{"compound": "Bi4TlO4Cl7", "space_group": "C222_1, orthorhombic", "system": "(010) surface plane", "method": "DFT (r2SCAN)", "ionisation potential from a semi-local functional [eV]": 7.80, "semilocal electron affinity χ = E_vac − EC [eV]": 5.76}
{"compound": "lithium magnesium oxide Li4Mg5O7", "space_group": "P-3m1, trigonal", "method": "DFT (r2SCAN)", "crystal density [g/cm3]": 3.11, "E_compound − E_competing phases [meV atom⁻¹]": 24, "cohesive energy [eV/atom]": 4.75}
{"compound": "zirconium gallium antimonide ZrGaSb", "space_group": "I4/mmm, tetragonal", "method": "DFT (r2SCAN)", "crystal density [g/cm3]": 7.27, "E_compound − E_competing phases [meV atom⁻¹]": 104, "cohesive energy [eV/atom]": 4.24, "N(EF) [per eV per atom]": 0.68}
{"compound": "Zn2P2S6", "space_group": "C2/m, monoclinic", "method": "hybrid DFT (HSE06)", "calculated minimum direct band gap [eV]": 3.58}
{"compound": "rubidium iridium arsenide RbIr2As2", "space_group": "I4/mmm, tetragonal", "method": "DFT (r2SCAN)", "magnetic moment [μ_B/atom]": 0.00}
{"compound": "calcium lutetium sulfide CaLu2S4", "space_group": "Imma, orthorhombic", "system": "ion: Ca, by: vacancy", "method": "the learned potential PET-MAD (on structures that it relaxed and DFT didn't)", "activation energy for Ca vacancy hopping (machine-learned force field) [eV]": 0.63}
{"compound": "cubic VC", "system": "(100) surface plane", "method": "r2SCAN+rVV10", "γ_surf [J/m^2]": 1.68, "observed": "VC (Fm-3m): mean surface energy 1.35 J/m²"}
{"compound": "samarium palladium arsenide SmPdAs", "space_group": "P6_3mc, hexagonal", "method": "DFT (r2SCAN)", "E_f [eV/atom]": -1.33}
{"compound": "PrTe2Se", "space_group": "Cmcm, orthorhombic", "method": "optB86b-vdW", "E_f [eV/atom]": -1.19}
{"compound": "neptunium plutonium oxide NpPuO6", "space_group": "P-1, triclinic", "method": "DFT (r2SCAN)", "maximum magnetic moment on an individual atom [μ_B]": 1.78, "saturation magnetization [T]": 0.08, "E(lowest non-FM order) − E(FM) [meV per magnetic atom]": -7}
{"compound": "gold thorium nitride AuThN", "space_group": "R-3m, rhombohedral", "method": "r2SCAN+D4", "atomic volume [Å^3/atom]": 20.6}
{"compound": "V Σ5(310) with C and Zr", "method": "PBE", "solute segregation energy ΔE_seg [eV per solute]": -1.10, "GB embrittlement potency [eV per solute]": -0.142, "GB expansion δz [Å]": 0.996}